Computed values

compound; space group; method; computed energy band gap [eV]; measured
Pd₃LaS₄; Pm3̄n, No. 223; r²SCAN; 0.00; -
MgB₂C₂; Pbcn, No. 60; HSE; 1.71; -
Zn₄NaN₃; R3̄m, No. 166; r²SCANh; 0.52; -
CoLaC₂; Amm2, No. 38; r²SCAN; 0.00; -
RbNaI2; R-3m; DD-RSH-CAM with spin-orbit coupling; 5.98; -
Cs2AuCdSb; P63/mmc; HSE; 0.70; -
GaInCu₂S₄; I4̄2m, No. 121; HSE; 1.43; -
Si₂PS₃; P2/m, No. 10; HSE06+D3; 2.32; -
Cs2HgPdBr6; I4/mmm; an optimally tuned hybrid with spin-orbit coupling; 1.91; -
CsTl7(TeO3)4; Pc; G0W0 with spin-orbit coupling; 3.40; -
HgBi₄Se₇; C2/m, No. 12; HSE06 with spin-orbit coupling; 0.39; -
Ag₂BaGeS₄; I4̄2m, No. 121; DD-RSH-CAM with spin-orbit coupling; 2.17; band gap = 2.12 eV (tetragonal)